According to SevenNet-0 (machine-learned potential), CuNiCo2 (11-20) (P3m1) (4.9 Å thick film) has a specific surface energy of 2.10 J/m².
According to DFT (r2SCAN), Au2VNb2 (001) (I4/mmm) (7.6 Å thick film) has a specific surface energy of 1.60 J/m².
According to DFT (PBEsol), BiBa2 (100) (I4/mmm) (5.2 Å thick film) has a specific surface energy of 0.36 J/m².
At the DFT (r2SCAN) level, ZnY3N (100) (Cmcm) (7.0 Å thick film) shows a specific surface energy of 1.14 J/m².